SrFeN2 in P21/c by r²SCAN -> lattice constant a 5.950 Å, unit cell dimension b 7.759 Å, cell length c 5.440 Å, ρ_calc 5.017 g/cm^3, mean nearest-neighbour distance 1.960 Å, conventional-cell β 115.3 deg
Ga₃InTeSe₃ in P3m1, trigonal, chlorine at the selenium position (site 2 of 3), sublattice concentration 1/12 by HSE06+D3(BJ) (remark: doubtful: it includes the strain energy of another functional's geometry) -> ΔE_sub 0.99 eV
IrInO4 in P2/c, (001) surface, 5.3 Å film by HISS+SOC (remark: doubtful: it includes the strain energy of another functional's geometry) -> surface energy γ 1.40 J m-2
Al₂In₅NP₆ in Cm, monoclinic, cadmium at the indium position (site 1 of 5), 10% Cd doping by r²SCAN -> lattice constant a 17.48 Å, unit cell dimension b 3.954 Å, cell length c 9.852 Å, mean dopant–neighbour distance over the 4 closest atoms 2.479 Å, lattice volume change on a per-atom basis 0.114 %
PdPt₂Ni₂Ru in I4̄m2, tetragonal by PET-OMat-S (machine-learned potential) -> V/N 13.7 Å3/atom
ZnCuAuRh in F4̄3m, cubic, (110) surface, 4.3 Å thin film by GGA-PBEsol -> surface energy γ 1.55 J m-2
Ta₃Sr₅SbO₁₅ in P3m1, trigonal by GGA-PBEsol -> E_f -2.90 eV/atom
ordered Mo₀.₂₅W₀.₇₅Pt in Fmm2, orthorhombic by GGA-PBEsol -> density of states within about 0.4 eV of the Fermi energy 0.630 states/eV per atom, E_mix (ref. MoPt and WPt, both Pmma) -2.776 meV per atom
MgCdZn3Te5 in Imm2, (100) surface, 6.6 Å film by DFT-LDA -> surface energy γ 0.46 J m-2
Co₂RhNb₂ in P4/mbm, tetragonal, (100) surface, 6.7 Å thin film by HSEsol (remark: doubtful: it includes the strain energy of another functional's geometry) -> surface energy γ 3.16 J m-2
Cd₂SrGe₂ in I4/mmm, tetragonal by GGA-PBEsol -> E_f -0.34 eV/atom
ordered Mg₀.₅Zn₀.₅Se in Cmmm, orthorhombic by HSE -> conduction-band effective mass 0.18 mₑ
In₃Sc₄N₇ in R3, rhombohedral, oxygen at the nitrogen position (site 2 of 3), sublattice concentration 1/14 by SevenNet-0 (machine-learned potential) -> ΔE_sub -2.26 eV
In₂NiPd₉ in P4/mmm, tetragonal, silver at the palladium position (site 3 of 4), sublattice concentration 1/18 by r²SCAN (remark: doubtful: it includes the strain energy of another functional's geometry) -> ΔE_sub 0.34 eV
Fe₂WMn₃B₄ in Amm2, orthorhombic by TM (remark: doubtful: it includes the strain energy of another functional's geometry) -> E_mix (ref. Mn₂FeB₂ and W₂FeB₂, both P4/mbm) 1.045 meV per atom
Sn₃AsTe₂ in I4/mmm, tetragonal by GGA-PBEsol -> bulk modulus B 51 GPa
Cu₅Pt₇ in C2, monoclinic, gallium at the platinum position (site 3 of 5), sublattice concentration 1/21 by r²SCAN+rVV10 -> density of states within about 0.4 eV of the Fermi energy 0.782 states/eV per atom
ZnNiBa₂ in R3m, rhombohedral, (112̄0) surface, 4.3 Å thin film by r²SCAN -> mean nearest-neighbour distance 2.662 Å, slab thickness between the outermost nuclei 2.754 Å, minimum distance between any two atoms 2.350 Å
Zn₂Hg₂MgSe₅ in I4̄m2, tetragonal, (100) surface, 8.3 Å thin film by MS-B86bl (remark: doubtful: it includes the strain energy of another functional's geometry) -> surface energy γ 0.18 J m-2
A15 PtNb₃ in Pm3̄n, cubic, rhodium at the platinum position, sublattice concentration 1/8 by optB88-vdW (remark: doubtful: it includes the strain energy of another functional's geometry) -> ΔE_sub 0.59 eV
Ru₂YbGe₂ in I4/mmm, tetragonal by HSE -> density of states within about 0.4 eV of the Fermi energy 0.452 states/eV per atom
Zr5Ga2C3 in C2/m, Zn substituting for Ga, 1 in 6 by HSE -> density of states within about 0.4 eV of the Fermi energy 0.272 states/eV per atom
In₃PAs₂ in Imm2, orthorhombic by r²SCAN -> hole effective mass mh* harmonically averaged over directions 0.078 mₑ
tungsten diarsenide (WAs₂) in Cmc2₁, orthorhombic by GGA-PBEsol -> density of states within about 0.2 eV of the Fermi energy 0.212 states/eV per atom
CsCl-type IrYb, (110) surface, 9.3 Å thin film by HSE (remark: doubtful) -> density of states within about 0.2 eV of the Fermi energy 1.123 states/eV per atom
scandium(III) selenide (Sc₂Se₃) in P2₁/m, monoclinic, (100) surface, 13.0 Å thin film by DFT-LDA (remark: doubtful: it includes the strain energy of another functional's geometry) -> surface energy γ 0.76 J m-2
Pb₂SnPd₉ in P3̄m1, trigonal by r²SCAN -> E_f -0.37 eV/atom
SnGePt₂O₈ in Immm, orthorhombic by GGA-PBEsol (remark: doubtful: the cell and its end members may not have kept one structure) -> E_mix (ref. SnPtO₄ and GePtO₄, both Cmmm) 13.38 meV per atom
Al₂Ni₂Ru₃Ti₃ in Amm2, orthorhombic by GGA-PBEsol -> density of states within about 0.2 eV of the Fermi energy 0.667 states/eV per atom, VRH shear modulus G 93.46 GPa, E_VRH 243.7 GPa, Poisson's ratio (Hill) 0.304, longitudinal acoustic velocity (polycrystalline average) 6.557 km s⁻¹, polycrystalline shear wave velocity 3.481 km s⁻¹
Nb5SnGe2 in Fmmm, neutral Ge vacancy (site 1 of 2), 32-atom cell, from the pure elements by r²SCAN -> defect formation energy 2.87 eV
ZnCd₂SeTe₂ in I4̄m2, tetragonal, (100) surface, 6.6 Å thin film by GGA-PBEsol -> ionization potential 5.23 eV
Pt₂Co in I4/mmm, tetragonal, (100) surface, 6.7 Å thin film by vdW-DF-cx -> total magnetic moment per atom 0.94 μ_B/atom